Computed values

formula; symmetry; system; theory; remark; result
PdAg5; Cmmm; (100) surface, 8.1 Å film; DFT (r2SCAN); -; "average distance from each atom to its closest neighbor 2.810 Å; film thickness (nucleus to nucleus) 6.138 Å; shortest interatomic distance 2.772 Å"
orthorhombic intermetallic Pd3Bi; Pmma, no. 51; -; HSE12; -; near-Fermi-level density of states (DOS, window half-width ≈ 0.4 eV) 0.328 states/eV per atom
SnSi3C2Ge2; C2; neutral Sn vacancy, 32-atom cell; DFT (r2SCAN); -; maximum host-atom displacement 0.477 Å
monoclinic intermetallic AlTaNbW5; Pm, no. 6; -; hybrid DFT (HSE06); -; calculated energy gap 0.00 eV
trigonal SrCaZn2Si2 (strontium calcium zinc silicide); P-3m1, no. 164; neutral interstitial Si, 24-atom cell, from the pure elements; DFT (LDA); doubtful: it includes the strain energy of another functional's geometry; formation energy 1.48 eV
BaZnGa; P63/mmc; neutral Ga vacancy, 24-atom cell; DFT (PBEsol); -; near-Fermi-level density of states (DOS, window half-width ≈ 0.4 eV) 0.828 states/eV per atom
tetragonal BaCo6As4 (barium cobalt arsenide); I4/mmm, no. 139; -; SevenNet-0 (machine-learned potential); -; bulk modulus 104 GPa
Mg3Y2CuAu; Amm2; -; WC; -; near-Fermi-level density of states (DOS, window half-width ≈ 0.4 eV) 0.658 states/eV per atom
Mg2ZnN2; C2/m; (100) surface, 13.9 Å film; HISS; -; calculated energy gap 2.08 eV
K4NaLiB2P4; Cm; -; AM05; -; volume per atom 25.9 Å3/atom
trigonal Ca3AuAl3Ge2 (calcium gold aluminum germanide); P31m, no. 157; -; rev-vdW-DF2; -; near-Fermi-level density of states (DOS, window half-width ≈ 0.4 eV) 0.209 states/eV per atom
orthorhombic KNaAu2Se2 (potassium sodium gold selenide); Amm2, no. 38; neutral Au-on-K antisite, 24-atom cell, from the pure elements; DFT (PBEsol); -; formation energy 2.13 eV
2H β-GaSe; -; Co atom occupying a Se lattice site, 1 in 16; HSE06+D3(BJ); doubtful: it includes the strain energy of another functional's geometry; substitutional energy 3.45 eV
monoclinic Al2CoGa2RuSc3; Pm, no. 6; -; DFT (r2SCAN); -; "ρ 5.452 g/cc; average distance from each atom to its closest neighbor 2.601 Å; a 7.251 Å; b-axis length 3.236 Å; lattice constant c 7.275 Å; lattice angle β of the conventional cell 119.4 °"
TiTaAl4; Cmcm; neutral N interstitial, 36-atom cell; DFT (PBEsol); -; near-Fermi-level density of states (DOS, window half-width ≈ 0.4 eV) 0.460 states/eV per atom
rhombohedral intermetallic PdAuBi6; R-3, no. 148; -; HSE03; -; near-Fermi-level density of states (DOS, window half-width ≈ 0.4 eV) 0.448 states/eV per atom
rhombohedral Ta2RhC (tantalum rhodium carbide); R-3m, no. 166; -; DFT (r2SCAN); -; "a 3.066 Å; lattice constant c 20.36 Å"
Hf2FeIn; P4/mmm; (110) surface, 8.6 Å film; DFT (PBEsol); -; workfunction 4.26 eV
A15 AlMo3; Pm-3n, no. 223; In atom occupying an Al lattice site, 25% In; DFT (PBEsol); -; near-Fermi-level density of states (DOS, window half-width ≈ 0.4 eV) 0.462 states/eV per atom
trigonal AsIn4P3; P3m1, no. 156; (11-20) surface, 6.3 Å film; DFT (PBEsol); -; calculated lowest direct bandgap 1.179 eV
orthorhombic TlMnCl3 (thallium manganese chloride); Pnma, no. 62; -; DFT (PBEsol); -; volume per atom 24.1 Å3/atom
trigonal intermetallic MgScGa; P31m, no. 157; -; DFT (r2SCAN); -; near-Fermi-level density of states (DOS, window half-width ≈ 0.4 eV) 0.368 states/eV per atom
2H-S2Sn; -; freestanding sheet, 3 layers; r2SCAN+rVV10; -; cleaving energy 0.28 J/m^2
orthorhombic intermetallic LaAuInGa2; Imm2, no. 44; (100) surface, 6.5 Å film; N12; -; near-Fermi-level density of states (DOS, window half-width ≈ 0.2 eV) 0.662 states/eV per atom
HgIn4P4S; R3m; (11-20) surface, 6.2 Å film; N12-SX; -; CBM depth below vacuum 4.13 eV
monoclinic Mg2C3 (magnesium carbide); C2/m, no. 12; (010) surface, 7.0 Å film; N12; -; surface formation energy 0.69 J/m^2
rhombohedral Ag3GaBi3S8 (silver gallium bismuth sulfide); R-3m, no. 166; neutral Bi vacancy, 30-atom cell, from the pure elements; DFT (r2SCAN); -; formation energy 2.99 eV
trigonal PtSnMoS6 (platinum tin molybdenum sulfide); P312, no. 149; freestanding sheet, 1 layer; HSE12s; -; CBM depth below vacuum 5.55 eV
rhombohedral SrNiCuSi (strontium nickel copper silicide); R3m, no. 160; (11-20) surface, 10.1 Å film; DFT (PBEsol); -; near-Fermi-level density of states (DOS, window half-width ≈ 0.2 eV) 0.642 states/eV per atom
orthorhombic intermetallic CaPb2; Pnma, no. 62; -; PET-MAD-S 1.6 (machine-learned potential); -; formation energy -0.43 eV/atom
tetragonal intermetallic Hf5MoFe4; P4/mmm, no. 123; -; PET-OMat-S (machine-learned potential); -; formation energy -0.25 eV/atom
hexagonal intermetallic La3RhIn3Sn2; P-62m, no. 189; (10-10) surface, 19.9 Å film; DFT (r2SCAN); -; surface formation energy 0.78 J/m^2